DFT results

At the rev-vdW-DF2 level, an Sn_4 cluster adsorbed on the α-cristobalite SiO2(101) surface at a coverage of 4.9 single silanols/nm² (lowest form found, unreacted with the surface) (remark: the same calculation in r2SCAN+rVV10 missed its lab check; may include a change of the surface itself) shows a ΔE for detaching one adatom to infinite separation on the surface of 2.99 eV.